{"compound": "RhNbP(210) slab", "space_group": "Pnma, orthorhombic", "method": "RPBE", "RPBE adsorption energy of H [eV]": -0.51, "DFT-RPBE CO adsorption energy [eV]": -1.32, "relative adsorption energy Ead(H) − Ead(CO) at the RPBE level [eV]": 0.81}
{"compound": "L21 MnNi2Ge(210) slab", "method": "RPBE", "RPBE adsorption energy of H [eV]": -0.58, "DFT-RPBE CH3 adsorption energy [eV]": 0.49, "relative adsorption energy Ead(H) − Ead(CH3) at the RPBE level [eV]": -1.07}
{"compound": "Pd2ThGe2(103) slab", "space_group": "I4/mmm, tetragonal", "method": "RPBE", "RPBE adsorption energy of H [eV]": 0.01, "DFT-RPBE CO adsorption energy [eV]": -0.80, "relative adsorption energy Ead(H) − Ead(CO) at the RPBE level [eV]": 0.81}
{"compound": "Mo5As4", "space_group": "I4/m", "system": "(110) surface", "method": "RPBE", "RPBE adsorption energy of H [eV]": 0.11}
{"compound": "L21 FeRu2Si(110) slab", "method": "RPBE", "RPBE adsorption energy of H [eV]": -0.58, "DFT-RPBE CH3 adsorption energy [eV]": 0.59, "relative adsorption energy Ead(H) − Ead(CH3) at the RPBE level [eV]": -1.18}
{"compound": "LiIrSe2", "space_group": "P-3m1", "system": "(0001) surface", "method": "RPBE", "RPBE adsorption energy of H [eV]": 1.00}
{"compound": "Pt5TaSi(001) slab", "space_group": "P4/mmm, tetragonal", "method": "RPBE", "RPBE adsorption energy of H [eV]": -0.21, "DFT-RPBE CO adsorption energy [eV]": -0.38, "relative adsorption energy Ead(H) − Ead(CO) at the RPBE level [eV]": 0.17}
{"compound": "Al4UTh(111) slab", "space_group": "F-43m, cubic", "method": "RPBE", "RPBE adsorption energy of H [eV]": -0.34}
{"compound": "Ac2SbTe(10-14) slab", "space_group": "R-3m, rhombohedral", "method": "RPBE", "RPBE adsorption energy of H [eV]": 0.33, "DFT-RPBE CO adsorption energy [eV]": -0.43, "relative adsorption energy Ead(H) − Ead(CO) at the RPBE level [eV]": 0.77}
{"compound": "Ga2NpGe(111) slab", "space_group": "P4/mmm, tetragonal", "method": "RPBE", "RPBE adsorption energy of H [eV]": 0.06, "DFT-RPBE CO adsorption energy [eV]": -0.77, "relative adsorption energy Ead(H) − Ead(CO) at the RPBE level [eV]": 0.83}
{"compound": "Cu2As", "space_group": "P4/nmm", "system": "(001) surface", "method": "RPBE", "RPBE adsorption energy of H [eV]": 0.52, "DFT-RPBE CH3 adsorption energy [eV]": 1.34, "relative adsorption energy Ead(H) − Ead(CH3) at the RPBE level [eV]": -0.82}
{"compound": "tetragonal CuMnAs(001) slab", "method": "RPBE", "RPBE adsorption energy of H [eV]": 0.25}
{"compound": "CoSmGe2(131) slab", "space_group": "Cmcm, orthorhombic", "method": "RPBE", "RPBE adsorption energy of H [eV]": -0.25, "RPBE adsorption energy of N [eV]": -0.02, "RPBE adsorption energy of H relative to that of N [eV]": -0.23}
{"compound": "W2Tb2Si2C(001) slab", "space_group": "C2/m, monoclinic", "method": "RPBE", "RPBE adsorption energy of H [eV]": -0.67, "RPBE adsorption energy of N [eV]": -0.78, "RPBE adsorption energy of H relative to that of N [eV]": 0.10}
{"compound": "Sn2Cu2La(112) slab", "space_group": "P4/nmm, tetragonal", "method": "RPBE", "RPBE adsorption energy of H [eV]": -0.39}
{"compound": "InPd5P(001) slab", "space_group": "P4/mmm, tetragonal", "method": "RPBE", "RPBE adsorption energy of H [eV]": -0.21, "RPBE adsorption energy of S [eV]": -0.53, "RPBE adsorption energy of H relative to that of S [eV]": 0.33}
{"compound": "Sm2Cu3Sn6", "space_group": "I4mm", "system": "(001) surface", "method": "RPBE", "RPBE adsorption energy of H [eV]": 0.30}
{"compound": "Zr2Ir6B", "space_group": "Fm-3m", "system": "(111) surface", "method": "RPBE", "RPBE adsorption energy of H [eV]": -0.57, "RPBE adsorption energy of S [eV]": -2.02, "RPBE adsorption energy of H relative to that of S [eV]": 1.45}
{"compound": "Pt3Pd4Ni2V(001) slab", "space_group": "P2/m, monoclinic", "method": "RPBE", "RPBE adsorption energy of H [eV]": -0.29, "DFT-RPBE OH adsorption energy [eV]": 0.97, "relative adsorption energy Ead(H) − Ead(OH) at the RPBE level [eV]": -1.26}
{"compound": "Rh3TeS(001) slab", "space_group": "P4mm, tetragonal", "method": "RPBE", "RPBE adsorption energy of H [eV]": -0.17, "RPBE adsorption energy of S [eV]": 0.05, "RPBE adsorption energy of H relative to that of S [eV]": -0.22}
{"compound": "Ni3Gd(0001) slab", "space_group": "R-3m, rhombohedral", "method": "RPBE", "RPBE adsorption energy of H [eV]": -0.73, "RPBE adsorption energy of N [eV]": -0.62, "RPBE adsorption energy of H relative to that of N [eV]": -0.11}
{"compound": "ZnPtSc(210) slab", "space_group": "Pnma, orthorhombic", "method": "RPBE", "RPBE adsorption energy of H [eV]": -0.20}
{"compound": "CoFeP2(101) slab", "space_group": "Pmn21, orthorhombic", "method": "RPBE", "RPBE adsorption energy of H [eV]": -0.12}
{"compound": "NpAs(01-12) slab", "space_group": "R-3m, rhombohedral", "method": "RPBE", "RPBE adsorption energy of H [eV]": 0.88, "DFT-RPBE CO adsorption energy [eV]": -0.55, "relative adsorption energy Ead(H) − Ead(CO) at the RPBE level [eV]": 1.44}
{"compound": "TlPdLa(11-21) slab", "space_group": "P-62m, hexagonal", "method": "RPBE", "RPBE adsorption energy of H [eV]": -0.36}
{"compound": "NdNiIn", "space_group": "P-62m", "system": "(11-21) surface", "method": "RPBE", "RPBE adsorption energy of H [eV]": -0.59, "RPBE adsorption energy of N [eV]": -0.67, "RPBE adsorption energy of H relative to that of N [eV]": 0.08}
{"compound": "CuLaAs2(112) slab", "space_group": "C2/m, monoclinic", "method": "RPBE", "RPBE adsorption energy of H [eV]": 0.00, "DFT-RPBE CH3 adsorption energy [eV]": 0.77, "relative adsorption energy Ead(H) − Ead(CH3) at the RPBE level [eV]": -0.76}
{"compound": "CoSrN(110) slab", "space_group": "Cmcm, orthorhombic", "method": "RPBE", "RPBE adsorption energy of H [eV]": -0.08}
{"compound": "Tm3Cu4Ge4", "space_group": "Immm", "system": "(121) surface", "method": "RPBE", "RPBE adsorption energy of H [eV]": -0.30, "RPBE adsorption energy of N [eV]": -0.24, "RPBE adsorption energy of H relative to that of N [eV]": -0.06}
{"compound": "Mg2ScCaSi2(120) slab", "space_group": "Pmn21, orthorhombic", "method": "RPBE", "RPBE adsorption energy of H [eV]": -0.62}
{"compound": "ZnSrSi(0001) slab", "space_group": "P63/mmc, hexagonal", "method": "RPBE", "RPBE adsorption energy of H [eV]": -0.43}
{"compound": "Cu5Y2As5(112) slab", "space_group": "I4/mmm, tetragonal", "method": "RPBE", "RPBE adsorption energy of H [eV]": 0.17, "DFT-RPBE CH3 adsorption energy [eV]": 0.93, "relative adsorption energy Ead(H) − Ead(CH3) at the RPBE level [eV]": -0.76}